1. AlB₄Mg (P6/mmm): r2SCAN atomic volume 8.9 Å^3/atom
2. In2TiO5 (Pnma): r2SCANh atomic volume 11.8 Å^3/atom
3. TaV (Cmmm): r2SCAN+rVV10 atomic volume 16.0 Å^3/atom
4. Be₂RuSi (F-43m): r2SCAN atomic volume 10.7 Å^3/atom
5. Ba₂InPd₂ (Immm): r2SCAN atomic volume 28.4 Å^3/atom
6. NRhSbTh (P4/nmm): r2SCAN atomic volume 19.9 Å^3/atom
7. HS₂Y (P2₁/m): r2SCAN atomic volume 19.2 Å^3/atom
8. CoN₃Th₂ (Immm): r2SCAN+rVV10 atomic volume 14.0 Å^3/atom